Simulation summary

Calculations on a Si-on-N antisite neighboring a Ti-on-Si substitution (SiN–TiSi) in β-Si₃N₄ (No. 176) (ground-state structure at each charge state q) with DD-r2SCAN (remark: not checked against measurements) yield a lowest principal value of the elastic dipole tensor for q = +1, EF = E_VBM (positive = expansive) of 17.1 eV, a median eigenvalue of Pij for q = +1 and EF = Ev (positive = lattice expansion) of 25.4 eV and an elastic dipole tensor, max. principal value (q = +1, EF at VBM, > 0 for expansion) of 45.7 eV.

With DD-r2SCAN, we obtain for a Ti-on-Hf substitution neighboring a missing Si atom (TiHf–VSi) in zircon-type HfSiO₄ (ground-state structure at each charge state q) (remark: the supercell may bias an open shell's anisotropy; not checked against measurements) a lowest principal value of the elastic dipole tensor for q = -1, EF = E_VBM (positive = expansive) of -1.8 eV, a median eigenvalue of Pij for q = -1 and EF = Ev (positive = lattice expansion) of 4.0 eV and an elastic dipole tensor, max. principal value (q = -1, EF at VBM, > 0 for expansion) of 7.8 eV.

Calculations on Nb on a lattice site (NbGe) in diamond-cubic Ge (ground-state structure at each charge state q) with DD-r2SCAN yield a P_min (q = 0), lowest principal value of the elastic dipole tensor Pij (P > 0 for expansion) of 3.8 eV, a second-largest principal component of the elastic dipole tensor for charge state 0 (positive if the defect expands the lattice) of 3.8 eV and a largest principal value of the elastic dipole tensor in charge state 0 (positive for lattice expansion) of 6.1 eV.

Calculations on an interstitial Sn atom (Snᵢ) in rutile GeO₂ (No. 136) (at the energy minimum of the migration path) with GGA-PBEsol (remark: not checked against measurements) yield a lowest principal value of the elastic dipole tensor for q = +4, EF = E_VBM (positive = expansive) of 32.8 eV, a median eigenvalue of Pij for q = +4 and EF = Ev (positive = lattice expansion) of 34.1 eV and an elastic dipole tensor, max. principal value (q = +4, EF at VBM, > 0 for expansion) of 57.0 eV.

With DD-r2SCAN, we obtain for a Zr-on-Si substitution neighboring a missing O atom (ZrSi–VO) in alpha-quartz SiO₂ (ground-state structure at each charge state q) (remark: not checked against measurements) a P_min (q = 0), lowest principal value of the elastic dipole tensor Pij (P > 0 for expansion) of -2.4 eV, a second-largest principal component of the elastic dipole tensor for charge state 0 (positive if the defect expands the lattice) of 5.2 eV and a largest principal value of the elastic dipole tensor in charge state 0 (positive for lattice expansion) of 8.2 eV.

Calculations on interstitial Rh in α-Al2O3 (R-3c) (in its lowest form at each charge) with r2SCAN meta-GGA (remark: the supercell may bias an open shell's anisotropy; not checked against measurements) yield a lowest principal value of the elastic dipole tensor for q = +2, EF = E_VBM (positive = expansive) of 16.2 eV, a median eigenvalue of Pij for q = +2 and EF = Ev (positive = lattice expansion) of 19.9 eV and an elastic dipole tensor, max. principal value (q = +2, EF at VBM, > 0 for expansion) of 44.4 eV.

With r2SCAN meta-GGA, we obtain for an Al-on-Zr substitution neighboring a Ge-on-Zr substitution (AlZr–GeZr) in monoclinic ZrO₂ (ground-state structure at each charge state q) (remark: not checked against measurements) a lowest principal value of the elastic dipole tensor for q = -3, EF = E_VBM (positive = expansive) of -6.7 eV, a median eigenvalue of Pij for q = -3 and EF = Ev (positive = lattice expansion) of 7.3 eV and an elastic dipole tensor, max. principal value (q = -3, EF at VBM, > 0 for expansion) of 19.9 eV.

Calculations on a Hf-on-La substitution neighboring an interstitial H atom (Hf_La–Hᵢ) in hexagonal La₂O₃ (ground-state structure at each charge state q) with r2SCAN meta-GGA (remark: not checked against measurements) yield a lowest principal value of the elastic dipole tensor for q = +2, EF = E_VBM (positive = expansive) of -5.1 eV, a median eigenvalue of Pij for q = +2 and EF = Ev (positive = lattice expansion) of -1.3 eV and an elastic dipole tensor, max. principal value (q = +2, EF at VBM, > 0 for expansion) of 5.7 eV.

With r2SCAN meta-GGA, we obtain for Ga on Al's site next to Hf on Al's site in wurtzite AlN (P63mc) (in its lowest form at each charge) (remark: not checked against measurements) a lowest principal value of the elastic dipole tensor for q = -1, EF = E_VBM (positive = expansive) of 11.1 eV, a median eigenvalue of Pij for q = -1 and EF = Ev (positive = lattice expansion) of 25.8 eV and an elastic dipole tensor, max. principal value (q = -1, EF at VBM, > 0 for expansion) of 27.8 eV.

Calculations on Al on Zn's site next to a vacancy of S in zinc-blende ZnS (F-43m) (in its lowest form at each charge) with DD-r2SCAN (remark: the pair may not be bound; not checked against measurements) yield a lowest principal value of the elastic dipole tensor for q = +1, EF = E_VBM (positive = expansive) of -8.1 eV, a median eigenvalue of Pij for q = +1 and EF = Ev (positive = lattice expansion) of -1.2 eV and an elastic dipole tensor, max. principal value (q = +1, EF at VBM, > 0 for expansion) of -0.8 eV.

Calculations on a Sc-on-Al substitution (ScAl) in rhombohedral LaAlO₃ (No. 167) (ground-state structure at each charge state q) with HSE06 hybrid DFT (remark: rough, as the host's stress is far from linear; the supercell may bias an open shell's anisotropy; not checked against measurements) yield a lowest principal value of the elastic dipole tensor for q = +1, EF = E_VBM (positive = expansive) of 10.0 eV, a median eigenvalue of Pij for q = +1 and EF = Ev (positive = lattice expansion) of 19.6 eV and an elastic dipole tensor, max. principal value (q = +1, EF at VBM, > 0 for expansion) of 20.2 eV.

Calculations on a N-on-O substitution neighboring a Si-on-Zn substitution (NO–SiZn) in wurtzite ZnO (No. 186) (ground-state structure at each charge state q) with DD-r2SCAN (remark: not checked against measurements) yield a lowest principal value of the elastic dipole tensor for q = +1, EF = E_VBM (positive = expansive) of -3.4 eV, a median eigenvalue of Pij for q = +1 and EF = Ev (positive = lattice expansion) of -3.1 eV and an elastic dipole tensor, max. principal value (q = +1, EF at VBM, > 0 for expansion) of -3.1 eV.

Calculations on an Al-on-Sn substitution neighboring a Ga-on-Sn substitution (AlSn–GaSn) in tetragonal rutile SnO₂ (ground-state structure at each charge state q) with HSE06 hybrid DFT (remark: the supercell may bias an open shell's anisotropy; not checked against measurements) yield a lowest principal value of the elastic dipole tensor for q = -1, EF = E_VBM (positive = expansive) of -20.3 eV, a median eigenvalue of Pij for q = -1 and EF = Ev (positive = lattice expansion) of -17.1 eV and an elastic dipole tensor, max. principal value (q = -1, EF at VBM, > 0 for expansion) of -7.7 eV.

Calculations on Sb on Si's site next to interstitial C in diamond cubic Si (Fd-3m) (in its lowest form at each charge) with DD-r2SCAN yield a lowest principal value of the elastic dipole tensor for q = -1, EF = E_VBM (positive = expansive) of 1.3 eV, a median eigenvalue of Pij for q = -1 and EF = Ev (positive = lattice expansion) of 7.7 eV and an elastic dipole tensor, max. principal value (q = -1, EF at VBM, > 0 for expansion) of 21.5 eV.

Calculations on a Be-on-In substitution neighboring a N-on-P substitution (BeIn–NP) in zinc-blende InP (No. 216) (ground-state structure at each charge state q) with r2SCAN meta-GGA yield a lowest principal value of the elastic dipole tensor for q = +2, EF = E_VBM (positive = expansive) of 2.8 eV, a median eigenvalue of Pij for q = +2 and EF = Ev (positive = lattice expansion) of 6.1 eV and an elastic dipole tensor, max. principal value (q = +2, EF at VBM, > 0 for expansion) of 10.6 eV.

With DD-r2SCAN, we obtain for N on O's site next to Sr on Hf's site in HfO2 (Pca21) (in its lowest form at each charge) (remark: not checked against measurements) a lowest principal value of the elastic dipole tensor for q = -1, EF = E_VBM (positive = expansive) of 13.6 eV, a median eigenvalue of Pij for q = -1 and EF = Ev (positive = lattice expansion) of 21.4 eV and an elastic dipole tensor, max. principal value (q = -1, EF at VBM, > 0 for expansion) of 24.6 eV.

Calculations on a Be-on-B substitution neighboring a Si-on-B substitution (BeB–SiB) in zinc-blende BAs (ground-state structure at each charge state q) with HSE06 hybrid DFT (remark: not checked against measurements) yield a P_min (q = 0), lowest principal value of the elastic dipole tensor Pij (P > 0 for expansion) of 16.2 eV, a second-largest principal component of the elastic dipole tensor for charge state 0 (positive if the defect expands the lattice) of 17.6 eV and a largest principal value of the elastic dipole tensor in charge state 0 (positive for lattice expansion) of 17.8 eV.

With DD-r2SCAN, we obtain for Cd on Ga's site next to O on P's site in zinc-blende GaP (F-43m) (in its lowest form at each charge) (remark: not checked against measurements) a lowest principal value of the elastic dipole tensor for q = -2, EF = E_VBM (positive = expansive) of -8.2 eV, a median eigenvalue of Pij for q = -2 and EF = Ev (positive = lattice expansion) of -5.6 eV and an elastic dipole tensor, max. principal value (q = -2, EF at VBM, > 0 for expansion) of 6.0 eV.

With HSE06 hybrid DFT, we obtain for a C-on-As substitution neighboring a Si-on-Al substitution (CAs–SiAl) in B3 AlAs (ground-state structure at each charge state q) (remark: not checked against measurements) a P_min (q = 0), lowest principal value of the elastic dipole tensor Pij (P > 0 for expansion) of -17.8 eV, a second-largest principal component of the elastic dipole tensor for charge state 0 (positive if the defect expands the lattice) of -16.3 eV and a largest principal value of the elastic dipole tensor in charge state 0 (positive for lattice expansion) of -16.3 eV.

With HSEsol, we obtain for a F-on-O substitution neighboring a La-on-Zr substitution (FO–LaZr) in zircon-type ZrSiO₄ (ground-state structure at each charge state q) (remark: the supercell may bias an open shell's anisotropy; not checked against measurements) a lowest principal value of the elastic dipole tensor for q = +1, EF = E_VBM (positive = expansive) of 20.7 eV, a median eigenvalue of Pij for q = +1 and EF = Ev (positive = lattice expansion) of 26.4 eV and an elastic dipole tensor, max. principal value (q = +1, EF at VBM, > 0 for expansion) of 32.5 eV.

With r2SCAN meta-GGA, we obtain for a La-on-Ca substitution neighboring a Na-on-Ca substitution (LaCa–NaCa) in α-CaF₂ (ground-state structure at each charge state q) (remark: not checked against measurements) a P_min (q = 0), lowest principal value of the elastic dipole tensor Pij (P > 0 for expansion) of 5.6 eV, a second-largest principal component of the elastic dipole tensor for charge state 0 (positive if the defect expands the lattice) of 6.0 eV and a largest principal value of the elastic dipole tensor in charge state 0 (positive for lattice expansion) of 6.4 eV.

With GGA-PBEsol, we obtain for an interstitial Sn atom (Snᵢ) in cubic Sc₂O₃ (No. 206) (at the energy minimum of the migration path) (remark: a rival form or path lies close; not checked against measurements) a lowest principal value of the elastic dipole tensor for q = +4, EF = E_VBM (positive = expansive) of 16.4 eV, a median eigenvalue of Pij for q = +4 and EF = Ev (positive = lattice expansion) of 17.8 eV and an elastic dipole tensor, max. principal value (q = +4, EF at VBM, > 0 for expansion) of 21.5 eV.

With DD-r2SCAN, we obtain for Sc on Hf's site next to Ta on Hf's site in HfZrO4 (Pc) (an ordered alloy, in its lowest form at each charge) (remark: the supercell may bias an open shell's anisotropy; not checked against measurements) a lowest principal value of the elastic dipole tensor for q = +1, EF = E_VBM (positive = expansive) of -7.1 eV, a median eigenvalue of Pij for q = +1 and EF = Ev (positive = lattice expansion) of -2.9 eV and an elastic dipole tensor, max. principal value (q = +1, EF at VBM, > 0 for expansion) of -2.1 eV.

Calculations on a Zr-on-In substitution neighboring an interstitial F atom (Zr_In–Fᵢ) in bixbyite In₂O₃ (ground-state structure at each charge state q) with HSE06 hybrid DFT (remark: not checked against measurements) yield a P_min (q = 0), lowest principal value of the elastic dipole tensor Pij (P > 0 for expansion) of 2.6 eV, a second-largest principal component of the elastic dipole tensor for charge state 0 (positive if the defect expands the lattice) of 7.1 eV and a largest principal value of the elastic dipole tensor in charge state 0 (positive for lattice expansion) of 7.5 eV.

Calculations on a Zr-on-Ga substitution neighboring a missing Ga atom (ZrGa–VGa) in beta-Ga₂O₃ (ground-state structure at each charge state q) with HSE06 hybrid DFT (remark: not checked against measurements) yield a lowest principal value of the elastic dipole tensor for q = -2, EF = E_VBM (positive = expansive) of 2.8 eV, a median eigenvalue of Pij for q = -2 and EF = Ev (positive = lattice expansion) of 10.1 eV and an elastic dipole tensor, max. principal value (q = -2, EF at VBM, > 0 for expansion) of 18.9 eV.

With HSE06 hybrid DFT, we obtain for a Mg-on-Si substitution neighboring a missing C atom (MgSi–VC) in 4H-SiC (ground-state structure at each charge state q) (remark: not checked against measurements) a P_min (q = 0), lowest principal value of the elastic dipole tensor Pij (P > 0 for expansion) of 5.4 eV, a second-largest principal component of the elastic dipole tensor for charge state 0 (positive if the defect expands the lattice) of 5.6 eV and a largest principal value of the elastic dipole tensor in charge state 0 (positive for lattice expansion) of 7.3 eV.

Calculations on Mn on Ga's site next to S on N's site in wurtzite GaN (P63mc) (in its lowest form at each charge) with HSE06 hybrid DFT (remark: not checked against measurements) yield a P_min (q = 0), lowest principal value of the elastic dipole tensor Pij (P > 0 for expansion) of 17.4 eV, a second-largest principal component of the elastic dipole tensor for charge state 0 (positive if the defect expands the lattice) of 20.0 eV and a largest principal value of the elastic dipole tensor in charge state 0 (positive for lattice expansion) of 20.4 eV.

With GGA-PBEsol, we obtain for S on a lattice site (STa) in Ta (No. 229) (remark: this method missed its lab check) a minimum principal component of the elastic dipole tensor (positive = expansive) of -2.5 eV, an intermediate principal elastic dipole component (sign convention: positive = expansive) of -2.5 eV and a largest eigenvalue of the defect force-dipole tensor (positive when the defect expands the lattice) of -1.5 eV.

Calculations on an interstitial Ru atom (Ruᵢ) in C-type Y₂O₃ (at the energy minimum of the migration path) with HSE06 hybrid DFT (remark: the supercell may bias an open shell's anisotropy; not checked against measurements) yield a lowest principal value of the elastic dipole tensor for q = +1, EF = E_VBM (positive = expansive) of 1.9 eV, a median eigenvalue of Pij for q = +1 and EF = Ev (positive = lattice expansion) of 7.5 eV and an elastic dipole tensor, max. principal value (q = +1, EF at VBM, > 0 for expansion) of 12.4 eV.

Calculations on a Sn-on-In substitution neighboring a missing In atom (SnIn–VIn) in CuAu-type In₀.₅Ga₀.₅As (ordered alloy, ground-state structure in each charge state) with HSE06 hybrid DFT (remark: not checked against measurements) yield a lowest principal value of the elastic dipole tensor for q = -1, EF = E_VBM (positive = expansive) of -17.1 eV, a median eigenvalue of Pij for q = -1 and EF = Ev (positive = lattice expansion) of -8.9 eV and an elastic dipole tensor, max. principal value (q = -1, EF at VBM, > 0 for expansion) of -5.9 eV.

With r2SCAN meta-GGA, we obtain for a Si-on-Ga substitution neighboring a missing Ga atom (SiGa–VGa) in zinc-blende GaAs (No. 216) (ground-state structure at each charge state q) (remark: the spin is unsure) a P_min (q = 0), lowest principal value of the elastic dipole tensor Pij (P > 0 for expansion) of -10.1 eV, a second-largest principal component of the elastic dipole tensor for charge state 0 (positive if the defect expands the lattice) of -9.8 eV and a largest principal value of the elastic dipole tensor in charge state 0 (positive for lattice expansion) of -3.1 eV.

Calculations on a F-on-O substitution neighboring a F-on-O substitution (FO–FO) in sinoite (Si₂N₂O) (ground-state structure at each charge state q) with DD-r2SCAN (remark: the pair may not be bound; not checked against measurements) yield a lowest principal value of the elastic dipole tensor for q = -2, EF = E_VBM (positive = expansive) of -21.5 eV, a median eigenvalue of Pij for q = -2 and EF = Ev (positive = lattice expansion) of -3.9 eV and an elastic dipole tensor, max. principal value (q = -2, EF at VBM, > 0 for expansion) of 0.7 eV.